Simulation summary

TiCrIrZn (F-43m) (-3% uniaxial strain along [001], other dimensions held) was studied in optB88-vdW, where its density of states N(E) averaged over approximately E_F ± 0.2 eV equals 0.266 states/eV per atom, its mean Fermi speed equals 2.279 10⁵ m/s, its spin polarization P close to the Fermi level equals -67.73 % and its maximum atom-resolved spin moment equals 2.717 Bohr magnetons.